Simulation summary

Within HSE, FeGa2 in Fddd is found to have a cell volume per atom of 12.7 Å³/atom. CaLaRhPd in C2, no. 5 was studied in r²SCAN, where its cell volume per atom equals 23.4 Å³/atom. Within optB88-vdW, YAgSSe in R-3m, no. 166 is found to have a cell volume per atom of 23.6 Å³/atom. CsKS in P4/nmm, no. 129 was studied in PBE0, where its computed energy band gap equals 4.16 eV. YAlO₃ in Pnma, no. 62 (-2.4% biaxial strain in (001), no Poisson relaxation) was studied in PET-MAD-S 1.6 (machine-learned potential), where its total energy per atom referenced to zero strain equals 17.71 meV atom⁻¹ and its average in-plane stress (tensile positive) equals -12.25 GPa. Within SevenNet-l3i5 (machine-learned potential), NbMnPt₂ in I4/mmm, no. 139 (remark: not the ground state) is found to have a G_VRH of 56.99 GPa, a Hill-averaged Young's modulus of 155.9 GPa, an elastic constant C11 of 222.6 GPa, an elastic constant C12 of 175.0 GPa, an elastic constant C13 of 175.0 GPa and an elastic constant C33 of 298.3 GPa. Ti3Co in Immm was studied in GGA-PBEsol (remark: without LO-TO splitting), where its maximum zone-center phonon frequency (no LO-TO splitting) equals 315 cm⁻¹. CdLu₃N in Pm-3m, no. 221 was studied in GGA-PBEsol, where its bulk modulus equals 99 GPa. Ca2RuNi2 in Immm was studied in HSE, where its density of states N(E) averaged over approximately EF ± 0.2 eV equals 0.398 states/eV per atom. Within r2SCAN+D3(BJ), Al₂B in P6₃/mmc, no. 194 (with the lattice vectors of Al₂C) is found to have a mean nearest-neighbour (NN) spacing of 2.088 angstrom and a ⟨dNN⟩ (B site, 6-fold coordination) of 2.088 angstrom. Within RPA@r2SCAN, Sr₂Pb in Fm-3m, no. 225 is found to have an E_form of -0.62 eV per atom. ordered ZnSe₀.₄S₀.₄Te₀.₂ in Imm2, no. 44 was studied in Stillinger-Weber (force field), where its bulk modulus equals 81 GPa. TiTaNb₂ in Pmmm, no. 47 was studied in HSE, where its E_form equals 0.07 eV per atom. Ta₃VC₄ in Pm-3m, no. 221 was studied in HSE, where its cell volume per atom equals 10.5 Å³/atom. In₄Bi in P-3m1, no. 164 (uniaxial strain ε = +1.6% along [1-100]) was studied in HSE, where its computed energy band gap equals 0.00 eV. Zr₂ZnGa₃ in R-3m, no. 166 was studied in HSE (remark: doubtful: it includes the strain energy of another functional's geometry), where its E_form equals -0.56 eV per atom. Zr₂TaRu₆Zn₃ in Cmmm, no. 65 was studied in GGA-PBEsol, where its density of states N(E) averaged over approximately EF ± 0.4 eV equals 0.841 states/eV per atom, its G_VRH equals 88.44 GPa, its Hill-averaged Young's modulus equals 233.3 GPa, its ν_VRH equals 0.319, its polycrystalline longitudinal elastic wave velocity vl equals 5.522 km/s and its isotropic aggregate VS equals 2.846 km/s. GaAl₆As₇ in R3m, no. 160 was studied in r²SCAN, where its E_form equals -0.61 eV per atom. Within r²SCAN, Cs₂CaO₂ in P-3m1, no. 164 is found to have a cell volume per atom of 23.9 Å³/atom. Within OFR2, Y₃Al in Pm-3m, no. 221 is found to have a cell volume per atom of 26.6 Å³/atom. Within PET-OMat-S (machine-learned potential), Zn₂Pd₃PtSi₄ in C2, no. 5 is found to have a cell volume per atom of 16.4 Å³/atom. Within WC, GaP in P4₂/mnm, no. 136 is found to have a computed minimum vertical band gap of 1.270 eV. Experiment gives GaP (phase not stated) a smallest direct gap of 2.77 eV (4 K). ordered In₀.₅Ga₀.₅P₀.₅Sb₀.₅ in P2₁/m, no. 11 was studied in HSE, where its computed energy band gap equals 0.00 eV. Within PET-OMat-S (machine-learned potential), ordered AlP₀.₈Sb₀.₂ in I-4, no. 82 is found to have a cell volume per atom of 22.4 Å³/atom. HfIrCuAl in F-43m, no. 216 was studied in GGA-PBEsol, where its min. optical phonon freq. at Γ (imag. as negative) equals 99.96 cm⁻¹, its λep equals 1.020 and its mean free path of electrons at 300 K equals 1.954 nm. CuRhO₂ in P6₃/mmc, no. 194 was studied in GGA-PBEsol, where its computed minimum vertical band gap equals 0.992 eV. CoPS in Pmn21 (-2% uniaxial strain along [100]) was studied in HSE, where its lattice parameter a equals 3.300 angstrom, its length of lattice vector b equals 4.451 angstrom, its lattice parameter c equals 5.383 angstrom, its mass density equals 5.123 g/cc, its mean nearest-neighbour (NN) spacing equals 2.172 angstrom and its minimum first-shell coordination distance d_min of P equals 2.151 angstrom. When unstrained CoPS (pyrite-type derivative, tetragonal) is measured, the density is 5.08 g/cm³ (298 K, X-ray density). MoPtAl₂ in P4/mmm, no. 123 (-2% (001) biaxial strain) was studied in rSCAN, where its density of states N(E) averaged over approximately EF ± 0.2 eV equals 0.720 states/eV per atom, its Fermi-surface average of vF equals 2.978 10⁵ m/s, its total energy per atom referenced to zero strain equals 3.044 meV atom⁻¹ and its average in-plane stress (tensile positive) equals -1.779 GPa. Within r2SCAN+SOC, SrCa2Ga3 in P4/mmm is found to have an E_form of -0.44 eV per atom. Cd₄SnS₄Te in R3m, no. 160 was studied in PET-OMat-S (machine-learned potential), where its bulk modulus equals 58 GPa. Within HSE, PbSn₅Se₆ in C2/m, no. 12 is found to have a computed energy band gap of 0.00 eV. CrNi3 in Pm-3m (on the lattice of CrIr3) was studied in r²SCAN (remark: doubtful: the cells may be in different spin or electronic states, so their differences needn't come from the stated change), where its density of states N(E) averaged over approximately EF ± 0.2 eV equals 1.333 states/eV per atom, its Fermi-surface average of vF equals 2.344 10⁵ m/s, its spin polarization around the Fermi energy equals 17.32 % and its maximum local spin moment equals 3.268 Bohr magnetons.